- CaCrO₃ in C2/c: r²SCAN+U volume 10 Å3/atom
- MgS₅Sc₄ in I4/m: DFT (r2SCAN) unscreened intraband plasma energy 4.48 eV, lowest bare plasma energy over all polarisations 3.88 eV, energy of the lowest plasmon mode 2.53 eV, width of the transparency window above the plasmon 1.28 eV, localized surface plasmon resonance quality factor −ε1/ε2 at 633 nm 1.9, solar-weighted absorptance of an optically thick sample 36 %
- IrMn₂V in Fm3̄m: DFT (r2SCAN) lightness in the CIE L*a*b* color space 79, a* 0.00, CIELAB b* -2, C*ab 2
- ScPtGa2 in Cmcm: DFT (r2SCAN) E_form -1.0 eV per atom
- Ni₃Sc₂Zn₄ in Fmmm: DFT (r2SCAN) Bader volume averaged over Sc sites 11.1 Å³, Bader volume averaged over Ni sites 13.9 Å³, Bader volume averaged over Zn sites 16.2 Å³
- Ca3Au2Ga7 in R-3m: DFT (r2SCAN) elastic modulus c11 112 GPa, elastic modulus c12 40.7 GPa, elastic modulus c13 45.9 GPa, elastic modulus c33 133 GPa, elastic modulus c44 32.7 GPa, elastic modulus c14 -6.3 GPa
- Cu₂O₄Zn in I4₁/a: DFT (r2SCAN) Bader partial charge averaged over Cu sites 1.24 e, Bader partial charge averaged over Zn sites 1.42 e, Bader partial charge averaged over O sites -0.98 e
- CuIr₂Mg in C2/m: DFT (r2SCAN) interband part of Im ε(ω) at a photon energy of 3 eV 14, interband part of Im ε(ω) at a photon energy of 5 eV 6.2